Calculated properties

When AuSiAs [C2] is calculated with r²SCAN, the distance to the convex hull is 46 meV/atom, the atomization energy per atom is 3.78 eV/atom, the density is 8.02 g/cm3 and the formation energy E_f calculated with spin–orbit coupling (SOC) is -0.146 eV/atom. We ran r²SCAN on La7Pd5In6Ge3 [P-6] and found that its La 5d PDOS at EF (states/eV/La atom) is 0.78, its La 4f PDOS at EF (states/eV/La atom) is 0.073, its Pd 4d PDOS at EF (states/eV/Pd atom) is 0.14, its In 5s PDOS at EF (states/eV/In atom) is 0.031, its In 5p PDOS at EF (states/eV/In atom) is 0.48 and its Ge 4s PDOS at EF (states/eV/Ge atom) is 0.010. When LaRhCuSn₂ [P2₁/m] is calculated with r²SCAN, the unscreened free-carrier plasma energy ħω_p is 4.61 eV, the unscreened plasma energy (minimum over polarisation directions) is 3.55 eV, the lowest bulk plasmon energy is 13.24 eV, the quasi-static Q_LSPR (−ε1/ε2) at 633 nm is 0.22, the αs (opaque sample) is 42 % and the T_vis of a 10 nm film is 37 %. When BaSrRhO₃ [C2/m] is calculated with r²SCAN, the density is 6.44 g/cm3. When Fe₂SbAs₃ [Pm] is calculated with r²SCAN, the plasma energy is 2.16 eV, the rms electron group velocity at EF is 3.90 ×10⁵ m/s, the product of resistivity and mean free path is 45.3 ×10⁻¹⁶ Ω m², the smallest principal plasma frequency is 1.26 eV, the ωp,max is 3.21 eV and the resistivity × MFP along the best axis is 21.2 ×10⁻¹⁶ Ω m². We ran r²SCAN on BeCdSi₂As₄ [I4̄] and found that its electron effective mass is 0.34 mₑ. We ran r²SCAN+rVV10 on C₁₄H₁₂FeN₂O₆ [C2/c] and found that its effective mass of electrons in the layer plane is 6.4 mₑ, its electron density-of-states effective mass is 6.6 mₑ, its conduction-band effective DOS at 300 K is 4.3e+20 per cm³, its energy offset of the next same-spin conduction band is 0.00 eV, its mdh* is 17 mₑ and its effective valence band density of states (300 K) is 1.8e+21 per cm³. When BaGeSi [P2₁3] is calculated with r²SCAN shifted to the HSE06 gap, the refractive index n (λ → ∞) is 4.82, the electronic part of the relative permittivity (εel) is 23.2, the index of refraction n for 589 nm light is 4.55, the direct optical absorption onset E_onset at 1 μm⁻¹ is 0.52 eV, the theoretical absorption onset relative to the band gap is 0.09 eV and the direct optical absorption onset E_onset at 10 μm⁻¹ is 1.21 eV. When LaIrAl [Pnma] is calculated with r²SCAN, the ε2^inter(3 eV) is 16 and the ε2^inter(5 eV) is 9.7. We ran r²SCAN on Ba₂Ca₁₂Ga₇ [P6̄] and found that its DOS at the Fermi level is 0.57 per eV per atom. We ran r²SCAN on ErPdSn [P6̄2m] and found that its bulk modulus B is 107 GPa. When IrSeI [C2/m] is calculated with r²SCAN+rVV10, the hole mass 3° off the c-axis is 0.71 mₑ, the b-axis hole effective mass is 0.87 mₑ and the mh* (3° from a*) is 1.3 mₑ.